Simulation summary

GFN1-xTB (tight binding) run on B2NP (R3m), biaxially strained by +2% in the (0001) plane, cell otherwise fixed (remark: without LO-TO splitting) finished: highest zone-center phonon frequency = 930 cm-1